At the rev-vdW-DF2 level, TaWMo2N2 in P21/m (-1.5% uniaxial strain along [100]) shows a density of states within about 0.4 eV of the Fermi level of 0.324 states/eV per atom.

At the r2SCAN meta-GGA level, the indium aluminum oxide InAlO$_3$ in R$\bar{3}$c, #167 shows a mean electron effective mass of 0.31 electron masses.

At the r2SCAN meta-GGA level, the indium gallium antimonide In$_2$GaSb$_3$ in Imm2, #44 shows a longest distance from In to its first shell of neighbours of 2.837 Å.

According to DFT (PBEsol), GeSc$_2$SeTe$_3$ in Imm2, #44 (+1.5% uniaxial strain parallel to [001]) has a longest distance from Ge to its first shell of neighbours of 3.259 Å and a mean transverse strain of -0.159 %.